Br<sub>8</sub>Cu<sub>2</sub>NiRb<sub>3</sub> in P2<sub>1</sub>/m, monoclinic / r²SCAN+U+rVV10 / calculated band gap: 0.00 eV
Ba<sub>3</sub>In<sub>2</sub>O<sub>9</sub>Os in Immm, orthorhombic / r2SCAN / resistivity times mean free path along worst axis: 522 ×10⁻¹⁶ Ω m² / spin polarisation of current: 100 %
Br<sub>6</sub>Cs<sub>5</sub>Na in C2/m, monoclinic / r²SCAN+rVV10 / mean Bader basin volume (Cs): 40.4 Å³ / mean Bader basin volume (Na): 11.3 Å³ / mean Bader basin volume (Br): 48.1 Å³
Ni(H<sub>2</sub>PO<sub>4</sub>)<sub>2</sub>·2H<sub>2</sub>O in P2<sub>1</sub>/c, monoclinic / r²SCAN+U+rVV10 / field gradient Vzz (Ni): -1.76 ×10²¹ V/m² / field gradient's asymmetry (Ni): 0.10 / quadrupole coupling size (Ni): 6.90 MHz / highest NQR line (Ni): 3.45 MHz / field gradient Vzz (P): 3.15 ×10²¹ V/m² / field gradient's asymmetry (P): 0.97
La<sub>2</sub>Pd<sub>2</sub>Sn in Immm, orthorhombic / r2SCAN / wavelength (dip in reflectance): 390 nm / reflectance (dip in reflectance): 37 %
C5H4AgN2O6Re in P21/c / r²SCAN+rVV10 / hole mass (at 7° from c): 1.3 m_e / hole mass (at 7° from the normal to the bc plane): 6.4 m_e
As<sub>3</sub>Sn<sub>2</sub>Zn in Cc, monoclinic / r²SCAN+rVV10 / states at the Fermi level: 0.34 per eV per atom
Au<sub>6</sub>InY<sub>2</sub> in C2/m, monoclinic / r2SCAN / interband ε2 (0.5 eV): 68 / interband ε2 (0.75 eV): 53 / interband ε2 (1 eV): 43 / interband ε2 (1.25 eV): 33 / interband ε2 (1.5 eV): 24 / interband ε2 (2 eV): 17
AsNiPd in P-62m, hexagonal / r2SCAN / interband ε2 (3 eV): 12 / interband ε2 (5 eV): 6.4
Nb4AuC2As in P-6m2 / r2SCAN / volume: 14.7 Å³/atom
O<sub>6</sub>SbUZn in P-31c, trigonal / r²SCAN+U / volume: 12.3 Å³/atom
Se in Cc / r²SCAN+rVV10 / gap slope with pressure: -182 meV/GPa / calculated gap slope with log volume: 1.35 eV / calculated least direct gap slope with log volume: 0.59 eV / hydrostatic bulk modulus: 7.4 GPa [experimental value: Se (P3121): pressure slope of the gap -200 meV/GPa; Se (phase not stated): bulk modulus 9.1 GPa (298 K, isothermal)]
CaFMgNbO<sub>4</sub> in C2/c, monoclinic / r2SCAN / energy above hull: 61 meV/atom / cohesive energy: 6.05 eV/atom / density: 3.75 g/cm³
IrRhRuW in Pmmm, orthorhombic / r2SCAN / unscreened plasma energy of free electrons: 5.78 eV / least unscreened plasma energy over polarisations: 5.56 eV / plasmonic quality −ε1/ε2 at 633 nm: 0.08 / sunlight absorbed by an opaque piece: 32 % / daylight through a 10 nm film: 8 % / width of hyperbolic range: 0.00 eV
Cr<sub>2</sub>Si<sub>3</sub>Ti<sub>3</sub> in P6<sub>3</sub>/mcm, hexagonal / r2SCAN / plasma frequency: 2.53 eV / rms Fermi velocity: 2.45 ×10⁵ m/s / resistivity times mean free path: 19.7 ×10⁻¹⁶ Ω m² / lowest plasma frequency: 1.14 eV / highest plasma frequency: 4.08 eV / resistivity times mean free path along best axis: 7.89 ×10⁻¹⁶ Ω m²
CrNpO<sub>6</sub>Ra<sub>2</sub> in Fm-3m, cubic / r²SCAN+U / distance to the next valence band of its spin: 0.63 eV
In<sub>2</sub>Pd<sub>3</sub>Sr<sub>2</sub> in C2/m, monoclinic / r2SCAN / interband ε2 (0.5 eV): 58 / interband ε2 (0.75 eV): 48 / interband ε2 (1 eV): 34 / interband ε2 (1.25 eV): 25 / interband ε2 (1.5 eV): 16 / interband ε2 (2 eV): 9.5
NiPdPtZn in I-4m2, tetragonal / r2SCAN / interband ε2 (3 eV): 12 / interband ε2 (5 eV): 5.6
Ga<sub>4</sub>Pd<sub>2</sub>Y<sub>5</sub> in Pbam, orthorhombic / r2SCAN / volume: 22.0 Å³/atom
Co<sub>3</sub>Si in I4/mcm, tetragonal / r2SCAN / density: 8.03 g/cm³
C<sub>3</sub>Sn<sub>2</sub>Zr<sub>5</sub> in R-3m, rhombohedral / r2SCAN / mean Bader charge (Zr): 1.69 e / mean Bader charge (Sn): -0.99 e / mean Bader charge (C): -2.16 e
MoNiRh2 in Pmmn / r2SCAN / colour CIELAB (L*): 85 / colour CIELAB (a*): -1 / colour CIELAB (b*): -3 / colour CIELAB (C*): 3
Ca<sub>2</sub>NiRhSb<sub>2</sub> in Ibam, orthorhombic, 121Sb Mössbauer spectroscopy / r2SCAN / isomer shift against InSb (Sb): 1.84 mm/s / quadrupole coupling (Sb): 1.93 mm/s / field gradient Vzz (Sb): -4.41 ×10²¹ V/m² / field gradient's asymmetry (Sb): 0.38
C<sub>10</sub>H<sub>17</sub>Cl<sub>3</sub>CuN<sub>4</sub>O in P-1, triclinic / r²SCAN+rVV10 shifted to the HSE06 gap / refractive index at 589 nm (at 16° from a): 1.67 / refractive index at 589 nm (at 24° from b): 1.70 / refractive index at 589 nm (at 48° from c): 1.74
Np<sub>2</sub>PaRb<sub>2</sub>Se<sub>6</sub> in C2/m, monoclinic / r²SCAN+rVV10 / calculated least direct gap: 0.67 eV / calculated band gap with spin-orbit coupling: 0.50 eV
CSc<sub>5</sub>Se<sub>4</sub> in I4/m, tetragonal / r2SCAN / bulk modulus: 79 GPa
BFe<sub>6</sub>Zn<sub>2</sub> in Fm-3m, cubic / r²SCAN + spin-orbit coupling / orbital moments (spins along a, Fe): 0.045 μB
RhNb3S6 in P6322 / r2SCAN / colour CIELAB (L*): 67 / colour CIELAB (a*): -1 / colour CIELAB (b*): 0.00 / colour CIELAB (C*): 1
GaMg<sub>3</sub>Sc<sub>4</sub> in P4/mmm, tetragonal / r2SCAN (remark: metallic, and in good metals electrons carry most of the heat) / bulk over shear modulus: 1.78 / longitudinal sound speed: 5.74 km/s / transverse sound speed: 3.25 km/s / mean sound speed: 3.62 km/s / Debye temperature: 384 K / minimum lattice thermal conductivity: 0.87 W/(m K)
PSeU in P4/nmm, tetragonal / r2SCAN / electrons per atom (filled shells, U 6d): 2.5 / electrons per atom (filled shells, U 5f): 3.0 / band centre from the Fermi level (filled shells, U 5f): -0.60 eV / electrons per atom (filled shells, P 3p): 3.3 / band centre from the Fermi level (filled shells, P 3p): -3.11 eV / electrons per atom (filled shells, Se 4p): 4.3
PuRbTe<sub>2</sub> in P6<sub>3</sub>/mmc, hexagonal / r²SCAN+rVV10 / nearest neighbours (Pu–Te): 3.16 Å / nearest neighbours (Rb–Te): 3.64 Å
NTi<sub>2</sub>VZn in P4/mmm, tetragonal / r2SCAN / mean Bader basin volume (Ti): 10.9 Å³ / mean Bader basin volume (V): 12.5 Å³ / mean Bader basin volume (Zn): 20.8 Å³ / mean Bader basin volume (N): 11.0 Å³